Simulation summary

PBEsol predicts that Ag8Si (I4/mmm) has an atomic volume of 16.4 Å^3/atom.